DFT results

crystal, space group, case, method, lowest ω_opt(Γ) (< 0 if imaginary) [cm⁻¹]
T′-lanthanum copper oxide, "I4/mmm, #139", -2.25% biaxial strain in the (100) plane, HISS, 134.4
Al3B2As5, Imm2, -, PET-MAD-S 1.6+D3(BJ) (machine-learned potential), 85.27
IrSe2 (iridium(IV) selenide), "P4_2/mnm, #136", -, PBEsol, -97.59
Hf2PS2, "R-3m, #166", -, HSE06+D3(BJ), 83.51